Calculated properties

r²SCAN predicts that Tl substituting for Pb in cotunnite (PbCl2) (Pnma, no. 62) (1 out of 8) has a net spin magnetic moment per cell of 1 μ_B and a maximum spin magnetic moment on a single atom of 0.273 μ_B.
r²SCAN predicts that B substituting for Si (site 2 of 2) in HfSiC2 (P6_3mc, no. 186) (1 out of 12) has a net spin magnetic moment per cell of 1 μ_B and a maximum spin magnetic moment on a single atom of 0.319 μ_B.
HSE predicts that KNOF2 (Pnma, no. 62) has a calculated lowest direct bandgap of 5.096 eV.
r²SCAN gives Li3BiO4 (Fmmm, no. 69) a lowest photon energy hν with α ≥ 10 μm⁻¹ of 2.429 eV, a reflectivity at 589 nm of 19.36 %, an index of refraction at 589 nm of 2.521, an extinction coefficient at 589 nm of 0.327, an index of refraction at 193 nm of 1.904 and an extinction coefficient at 193 nm of 0.849.
r²SCAN gives Tl substituting for K in KCuO (I4/mmm, no. 139) (1 out of 12) a substitution energy E_sub of 1.5 eV.
HSE predicts that Hf substituting for Ti (next to 2 Al and 10 Ti) in Ti8Al (I4/mmm, no. 139) (1 out of 24) has a substitution energy E_sub of 0.3 eV.
BLYP+D3 gives a neutral Cd monovacancy (6-fold site) in CdZnSiO4 (Cm, no. 8) (supercell size: 28 atoms) (remark: doubtful) a net spin magnetic moment per cell of 1.922 μ_B.
r²SCAN+D4+SOC predicts that Bi substituting for Te in BeTe (R-3m, no. 166) (1 out of 26) (remark: doubtful: it includes the strain energy of another functional's geometry) has a substitution energy E_sub of 2.1 eV.
r²SCAN predicts that Ga substituting for Nb (3-fold site) in Ba5Nb4O15 (P-3m1) (1 in 4) has a substitution energy E_sub of 8.1 eV.
HSE predicts that a neutral Al monovacancy (next to 2 As and 2 Sb) in Ga2Al2AsSb3 (P1, no. 1) (supercell size: 32 atoms) has a calculated largest spacing between adjacent energy levels near the Fermi level of 1.104 eV and a calculated E_gap (HOMO-LUMO) of 0.000 eV.
HSE06+D3 gives Pb substituting for Sn (site 4 of 4) in Sn4PtS9Se (Cm, no. 8) (12.5% Pb doping) a calculated largest spacing between adjacent energy levels near the Fermi level of 1.411 eV and a calculated E_gap (HOMO-LUMO) of 1.411 eV.
optB88-vdW predicts that a (100)-oriented HfZrAs2S2 surface (Imm2, no. 44) (film thickness 5.3 Å) has a work function φ of 3.8 eV.
rev-vdW-DF2 predicts that a (010)-oriented CoPt2Ge4 surface (C2/m, no. 12) (film thickness 8.3 Å) has a calculated E_gap of 0.0 eV.
GGA-PBEsol gives the (010) surface of CaRhBi (Pnma) (9.3 Å film) a density of states N(E) averaged over approximately EF ± 0.2 eV of 0.694 states/eV per atom.
r²SCAN+SOC gives Ba substituting for Sr in SrMg5 (P6/mmm, no. 191) (1 out of 12) a density of states N(E) averaged over approximately EF ± 0.4 eV of 0.558 states/eV per atom.
optB88-vdW predicts that WMo4N5 (P-6m2, no. 187) has a density of states N(E) averaged over approximately EF ± 0.4 eV of 0.574 states/eV per atom.
r²SCAN predicts that SrCaMg4Al4N8 (P1, no. 1) has a harmonic mean of the directional hole effective masses of 1.180 m₀, a median optical transition energy E_med of 7.587 eV and a ΔE_mix vs. Cm CaMg2Al2N4 and Cm SrMg2Al2N4 of 2.510 meV/atom.
HSE gives Ir substituting for Ru (8-fold site) in Y3NbRu4 (P4/mmm) (1 in 16) a density of states N(E) averaged over approximately EF ± 0.4 eV of 0.316 states/eV per atom.
r²SCAN gives Ca4MgIn3 (R-3m, no. 166) a K0 of 35 GPa.
MACE-MPA-0 (machine-learned potential) gives Li substituting for Mg (site 1 of 2) in Mg2Cd3S5 (R3m, no. 160) (1 out of 8) a substitution energy E_sub of 0.9 eV.
GGA-PBEsol predicts that a (100)-oriented SrMgZnGa2 surface (I-4m2, no. 119) (film thickness 6.5 Å) has a work function φ of 3.6 eV.
r²SCAN gives Sc6CuTe2 (P-62m) a V/N of 22 Å3/atom.
SOGGA predicts that a (110)-oriented ZrAuGa surface (Pnma, no. 62) (film thickness 6.9 Å) has a density of states N(E) averaged over approximately EF ± 0.2 eV of 0.639 states/eV per atom.
r²SCAN gives a neutral F vacancy (next to 1 Ag, 1 Bi and 1 Sr) in SrAg2BiF8 (P-1) (36-atom cell, from the pure elements) a formation enthalpy of 1.9 eV.
GGA-PBEsol gives the (010) surface of Al2B3As3Sb2 (Imm2) (3.7 Å film) (remark: doubtful: the cells may differ in a second way, such as a distortion that only some of them made, so their differences needn't come from the stated change) a work function φ of 4.7 eV.
WC predicts that Ag substituting for Zn in B3 ZnO (1 out of 16) (remark: doubtful: it includes the strain energy of another functional's geometry) has a substitution energy E_sub of 4.1 eV.
GGA-PBEsol predicts that Y4PdCu2Zn (R-3m, no. 166) has a heat of formation of -0.4 eV/atom.
rVV10 predicts that a sheet of RhGaSe3 (P2_1/m, no. 11) (3 ML) has an ionization energy of 5.5 eV.
r²SCAN predicts that neutral antisite Te on the Sn sublattice (6-fold site) in SrSn2Te3 (Pmc2_1, no. 26) (supercell size: 24 atoms) has a net spin magnetic moment per cell of 2 μ_B and a maximum spin magnetic moment on a single atom of 0.624 μ_B.
GGA-PBEsol gives Hf2Mo3Si4 (P2_1/c, no. 14) a K0 of 206 GPa.
WC gives the (110) surface of Na2LiRhH6 (Fm-3m) (5.1 Å film) a calculated lowest direct bandgap of 3.103 eV.
HSE predicts that Ni substituting for Li (3-fold site) in Li2O (Pnma) (1 in 32) has a calculated largest spacing between adjacent energy levels near the Fermi level of 4.242 eV, a calculated E_gap (HOMO-LUMO) of 4.242 eV, a net spin magnetic moment per cell of 1 μ_B and a maximum spin magnetic moment on a single atom of 0.948 μ_B. Experimentally, undoped Li2O (Fm-3m) has a band gap of 8.0 eV (single crystal).